First-principles data

crystal  system  theory  magnetization integrated over the atomic spheres of the GaCl at 21.09 fs [μB]  magnetization integrated over the atomic spheres of the GaCl at 42.07 fs [μB]  magnetization integrated over the atomic spheres of the GaCl at 66.58 fs [μB]  magnetization integrated over the atomic spheres of the GaCl at 102.31 fs [μB]  magnetization integrated over the atomic spheres of the GaCl at 151.43 fs [μB]  magnetization integrated over the atomic spheres of the GaCl at 205.01 fs [μB]
GaAs (110) (bare starting surface, added chlorine coverage 5.9 nm⁻²)  recoil ejection of GaCl from the surface, simulated at 0 K in a 1.35 nm² cell, one trajectory: GaCl (2 Ga-As and 1 Ga-Cl bonds to the surface, Ga 1.95 Å below the highest atom) kicked as a whole along the outward normal with 4.296 eV  r2SCAN molecular dynamics  0.00  0.00  0.00  0.16  0.00  0.00